r2SCAN gives K diffusing interstitially in ordered zinc-blende SiGe (F-43m) (q = +1) an energy barrier for three-dimensional migration of 1.46 eV.
r2SCAN gives B diffusing interstitially in monoclinic HfO2 (q = +3) (remark: this method missed its lab check) a diffusion barrier along [0 0 1] of 0.58 eV.
r2SCAN gives vanadium diffusing interstitially in orthorhombic Si2N2O (q = +2, unpaired electrons: 3) (remark: this method missed its lab check) a diffusion barrier along [0 0 1] of 0.70 eV.
CCSD(T) embedded in RPA+ predicts that Ag diffusing interstitially in rutile GeO2 (q = +2, unpaired electrons: 1) (remark: this method missed its lab check) has a diffusion barrier along [0 0 1] of 0.33 eV.
CCSD(T) embedded in RPA+ gives Ti diffusing interstitially in diamond-cubic C (q = 0) a migration barrier in all three dimensions of 1.55 eV.
HSE06 gives Fe migration by the interstitial mechanism in BN (P63/mmc) (hexagonal, charge 0, unpaired electrons: 2) a barrier to migration along the (0 0 1) plane of 0.77 eV.
r2SCAN predicts that Ge migration by the vacancy mechanism in TiSi2 (Fddd) (C54, on Si's site, paired with a vacancy of Si) has a migration energy barrier along the [3 -1 0] direction of 0.79 eV, a maximum saddle-point energy of jumps in which the solute moves of 0.59 eV and an upper-bound estimate of the three-dimensional migration energy barrier of 0.85 eV.
r2SCAN+rVV10 on a learned potential's paths predicts that Cu vacancy hopping in stannite Cu2CdSiTe4 (ion charge: 1, path: the easiest) has a diffusion barrier of 0.82 eV.
RPA+ on HSE06's orbitals predicts that Ag diffusing interstitially in bulk 2H-MoS2 (q = +1) (remark: The program warned of gap_may_close; this method missed its lab check) has a hopping barrier within the (0 0 1) plane of 0.47 eV.
HSE06 on a learned potential's paths predicts that O vacancy hopping in Y6MoO12 (R-3) (ion charge: -2, path: the easiest) (remark: In the semilocal functional, the barrier in all three directions came out 0.07 eV below that of the easiest path, which can't be so. The two calculations differ in their size corrections or in the hops that they took to DFT, and both are that unsure. HSE06's barrier rests on the same search, and may be as unsure) has a diffusion barrier of 0.77 eV.
r2SCAN on a learned potential's paths gives Cu vacancy hopping in wurtzite-kesterite Cu2ZnSiS4 (ion charge: 1, path: the easiest) a diffusion barrier of 0.80 eV.
RPA+ on r2SCAN's orbitals gives Ru diffusing interstitially in diamond-cubic Ge (q = 0, unpaired electrons: 2) (remark: r2SCAN's gap at that k-point is only 0.46 eV in one structure, and the RPA is unsure at small gaps) a migration barrier in all three dimensions of 0.47 eV.